According to r2SCAN, O interstitial in 2:1:2 (In:Ga:Zn) amorphous In-Ga-Zn oxide (at a site where it rests at charge 0 as a peroxide ion, with O bonded to Ga at 2.12 Å, In at 2.23 Å, and O bonded to Ga at 1.94 Å, Zn at 1.97 Å, Fermi level at the conduction band minimum, against ½O2) (remark: a learned potential made the glass; not checked against measurements, and a related check on crystals missed; a single hole may be bound too weakly; one site in one model; includes a lasting rearrangement of the glass) has a formation energy (charge -1) of 0.22 eV. According to r2SCAN, H interstitial in amorphous In-Nb-O (In:Nb = 5:1) (charge -1, as a hydroxyl whose O is bonded to In at 2.10 Å, In at 2.16 Å, with the next O 1.49 Å from H) (remark: a learned potential made the glass; this method's wavenumbers just missed their lab check) has a harmonic O-H stretch wavenumber of 2604 cm-1, a O-H bond length of 1.022 Å and a Bader charge of H of 0.62 e. At the HISS level, a Sn–C defect pair (Sn_Hf–C_O) in monoclinic hafnium oxide (No. 14) (on the O site with 4 Hf neighbours at a mean 2.20 Å, net spin 2 μB at charge 0 and 1 μB at charge -1, in a metastable form at charge 0) (remark: one charge is never the lowest (negative U); the host also self-traps holes; such values missed their lab check) shows a vertical emission energy if radiative (hole capture at charge -1) of 2.23 eV and a vertical photoionization energy (hole release from charge 0) of 4.39 eV. According to HSE06+rVV10 on r2SCAN+rVV10 geometries, one V adatom on free-standing monolayer 1H-MoS2 with one Mo replaced by Nb (remark: the same calculation in r2SCAN+rVV10 missed its lab check) has a binding energy (at its deepest site, against the free atom, positive if bound) of 3.76 eV, an energy relative to the free atom (at the transition state for passing through) of 0.41 eV, an energy relative to an adatom on the pristine sheet (at its deepest site) of -1.75 eV and an energy relative to an adatom on the pristine sheet (at the transition state for passing through) of 2.42 eV. At the HSE06 ΔSCF on r2SCAN+rVV10 geometries level, a Cl atom (bonded to Ti of the surface) of reacted SiHCl3 (split into Cl2HSi (on O and Ti) and Cl (on Ti)) on bare, unpassivated (101) surface of the anatase polymorph of TiO2 (coverage 0.86 per nm²) (remark: its lab check passed, but had no case like this; other products may be lower) shows a core-level Cl 2p3/2 binding energy (from the vacuum level of the adsorbate-free surface, calibrated to one measured line) of 203.28 eV. According to r2SCAN, Au at the Mg position in MgO (magnesium oxide) (charge -1) (remark: such values missed their lab check) has an initial-state O 1s binding-energy shift from the perfect crystal (mean over 6 atoms 2.3 Å from the defect's centre) of -0.64 eV. According to rev-vdW-DF2, the reaction Ir(EtCp)(chd)* → Ir(chd)* + (EtCp)* on Ir(111) precovered with 3.7 NH per nm² (1.61 nm² cell, chd: 1,3-cyclohexadiene) (remark: this method missed its lab check on clean surfaces' barriers; the layer has a lower arrangement that the search missed; the search may have missed a lower arrangement of the layer; DFT didn't follow the whole path; the saddle is mainly another motion than the bond's breaking) has an activation barrier from the adsorbed reactant of 1.14 eV. At the r2SCAN level, the perfect screw dislocation in AlAs (F-43m) (Burgers vector 1/2⟨110⟩, line along ⟨110⟩, core structure: shuffle set, in the middle of a six-membered ring, dipole array with cores 20 Å apart) (remark: not checked against measurements) shows a core energy (core radius b) of 0.445 eV/Å, a line energy (core and elastic parts) of 0.812 eV/Å, a prelogarithmic elastic factor of 0.336 eV/Å and an excess volume per unit length of 0.5 Å³/Å. According to r2SCAN+rVV10, SiH2I2 adsorbed on GaN(0001), with NH2 on three in four of the top Ga atoms and NH3 on the rest (coverage 0.95 per nm², intact) (remark: the slab has an unscreened polarization field) has a net Bader charge on the adsorbate of 0.02 e and a vacuum level shift on adsorption of -0.02 eV. At the rev-vdW-DF2//r2SCAN+rVV10 level, the ligand transfer O* + NbCl5 → O-NbCl4* + Cl*, which hands Cl to a top Al atom (originally bonded to 3 O) on bare a-Al2O3 (1.11 nm² cell) (remark: not checked against measurements; a higher saddle may lie on the way; one patch of a glass that a learned potential made) shows a transition-state energy (relative to the separated reactants) of -1.69 eV and a reverse barrier of 0.37 eV. According to LDA on rescaled PBEsol geometries, a (2 2 3)-oriented surface of cubic Pt (platinum) (No. 225) (unreconstructed, vicinal to (111)) (remark: not checked against measurements) has a surface energy of 2.2 J/m2. As measured, Pt (Fm-3m) has a mean surface energy of 2.28 J/m² (at the melting point). According to LAK on r2SCAN geometries, a Ga atom (neighbours O at 1.80, 1.83, 1.88 and 1.96 Å; nearest metal Ga at 3.09 Å; 3.34 Å from the defect) at an O vacancy (charge +2; the missing O was bonded to 3 Ga; nearest metals Ga at 2.4 Å, Ga at 2.8 Å, Ga at 2.9 Å, Ga at 3.2 Å and Ga at 3.3 Å) in amorphous In-Ga-Zn oxide (In:Ga:Zn = 1:4:1) (remark: such values missed their lab check; a learned potential made the glass; includes a lasting rearrangement of the glass) has a quadrupole coupling C_Q of ⁷¹Ga of 28.1 MHz and a field-gradient asymmetry η of 0.09. At the r2SCAN level, N-on-O substitutional defect near the amorphous HfO2/amorphous In3GaZn2O8 heterointerface (6.4 Å into the amorphous In3GaZn2O8 from interface 1, at a site bonded to 1 Ga + 2 In + 1 Zn) (remark: one site in one model; shallow levels aren't counted; includes a wider rearrangement of the stack; a more oxidized form may be more stable; its depth differs with its charge) shows a stable charge with the Fermi level at the VBM of amorphous In3GaZn2O8 of 5 e and a stable charge with the Fermi level at the CBM of amorphous In3GaZn2O8 of -1 e. At the r2SCAN level, tetragonal RuO2 (ruthenium dioxide) (No. 136) (rutile-type structure, in shear on (110) along [001], other stresses relaxed) (remark: run without spin, though a magnetic state lies lower at the highest stress) shows a strain energy (at 21% shear strain) of 173.6 meV/atom and a strain energy (at 24.5% shear strain) of 233.8 meV/atom. According to B3LYP-D4/C-PCM, the transition state in the aqueous cleavage of the Si-O bond of Si(CH3)2-O in the ring Si(CH3)2O(SiH2O)2 (a cluster model of a low-k organosilicate) by HF with H3O⁺ (3 further explicit waters, etchant at 1 mol/L, its parts already together, direct path with no adduct; at this point: Si-F forms, Si-O breaks and 3 H transfers) has a Si-O distance (bond to the leaving group) of 1.919 Å, a magnitude of the imaginary frequency of 166 cm-1, a Si-F distance (forming bond) of 1.880 Å and an angle between the forming bond and the bond to the leaving group of 180 degrees. According to r2SCAN + harmonic transition-state theory, interstitial C diffusion in tetragonal Ta (tantalum) (No. 136) (in the fastest direction, nearly isotropic) (remark: this method missed its lab check on diffusivities) has a log10 of the diffusivity in m²/s (100 °C) of -19.9, a log10 of the diffusivity in m²/s (400 °C) of -13.6, a log10 of the diffusivity in m²/s (800 °C) of -10.7, an activation energy of diffusion (Arrhenius slope at 400 °C) of 1.04 eV and a log10 of the diffusion prefactor D0 in m²/s (400 °C) of -5.8. According to r2SCAN ΔSCF, B on Al's site next to Zr on Al's site in wurtzite AlN (P63mc) (charge +1, atom: Zr with 5 N at 2.03 to 2.86 Å, part of the defect) (remark: such values missed their lab check, which had only other elements) has a core-level Zr 3d binding-energy shift (relative to Zr on Al's site at charge +1) of -0.02 eV, an initial-state part of the Zr 3d shift (relative to Zr on Al's site at charge +1) of 0.02 eV and a final-state (screening) part of the Zr 3d shift (relative to Zr on Al's site at charge +1) of -0.04 eV. At the r2SCAN level, a Ga atom (bonded to 4 O; 3.72 Å from the defect) at an O vacancy (charge +2; the missing O was bonded to 1 In and 2 Ga; nearest metals Ga at 2.0 Å, Ga at 2.3 Å, In at 2.5 Å, Ga at 2.9 Å and Ga at 3.1 Å) in a-In-Ga-O (cation ratio In:Ga = 1:2) (remark: such values missed their lab check; a learned potential made the glass) shows a quadrupole coupling C_Q of ⁷¹Ga of -29.0 MHz and a field-gradient asymmetry η of 0.67. According to r2SCAN+rVV10, SiH(NMe2)3 adsorbed on fluorinated rutile SnO2(110), with 4.7 terminal F and 4.7 bridging F per nm² (coverage 0.78 per nm², intact) (remark: the gap nearly closes, so it's sensitive to the cell and method; at best metastable, as a reacted form is lower in r2SCAN+rVV10) has a nonlocal dispersion term of the adsorption energy of -0.53 eV. At the optB86b-vdW on r2SCAN geometries level, Hf at the Ta position in tetragonal Ta4N3 (No. 139) (vacancy-ordered rock-salt structure, the lowest of the inequivalent sites) (remark: not checked against measurements) shows a solution energy (against bulk Hf and bulk Ta) of -1.19 eV. According to LAK on r2SCAN geometries, an O atom (bonded to 1 In, 1 Ga and 1 Zn; 3.94 Å from the defect) at an O vacancy with one H 3.5 Å away (charge -1; as H on metal; the missing O was bonded to 1 Ga and 3 Zn; the metals nearest to the vacant site are Zn at 1.5 Å, Ga at 1.7 Å, Zn at 2.0 Å, In at 3.3 Å and Ga at 3.5 Å) in a-InGaZnO (In:Ga:Zn = 3:2:1) (remark: such values missed their lab check; a learned potential made the glass; metals trap two of the electrons, and in HSE06 such forms are almost never as stable as charge +1; the sign means little, as η is near 1) has a quadrupole coupling C_Q of ¹⁷O of 2.79 MHz. According to harmonic transition-state theory on rev-vdW-DF2, Al(C2H5)3* → Al(C2H5)2* + C2H5* on Cl-precovered (5.9 nm⁻²) Al/Rh-terminated RhAl(110) (1.01 nm² cell) (remark: this method missed its lab check on clean surfaces' barriers; the layer rearranges into a higher form than its reference, and a lower one may exist; it may split as it lands; the saddle has no imaginary mode on a rigid slab; may be too fast, as any rise to the separated fragments isn't counted) has a log10 of the forward rate constant in s⁻¹ (200 °C) of 8.5, a log10 of the forward rate constant in s⁻¹ (300 °C) of 9.2 and a log10 of the forward rate constant in s⁻¹ (400 °C) of 9.7. At the RPBE on r2SCAN geometries level, interstitial Zn diffusion in cubic HfC (hafnium carbide) (No. 225) (remark: not checked against measurements) shows a migration barrier (in all three dimensions) of 1.59 eV and a solution energy at the highest saddle (against bulk Zn) of 7.97 eV. According to r2SCAN, Pd at the Y position in YAG (YAG) (No. 230) (remark: the spin is unsure) has a local moment on the Pd atom (charge -2, in its PAW sphere) of 0.78 μB.